Calculated properties

[GGA-PBEsol] Ti6Co7 [R-3m]: bulk modulus = 194 GPa
[HSE06 hybrid DFT] Sr2Au [Pnnm], neutral Sr vacancy, 24-atom cell, Au-rich (remark: doubtful: it includes the strain energy of another functional's geometry): formation energy = 0.96 eV
[GGA-PBEsol] V2Fe3S4 [No. 8]: density of states within about 0.4 eV of the Fermi level = 0.799 states/eV per atom, spin polarisation near the Fermi level = -15.21 %, largest spin moment on one atom = 1.863 μB, energy of mixing from V5S4 and Fe5S4 in the I4/m structure = 30.66 meV/atom
[HSE06 hybrid DFT] TaNi3, (0001) thin film, ≈13 Å thick, Ni → Co substitution at the outermost Ni sites: largest spin moment on one atom = 1.432 μB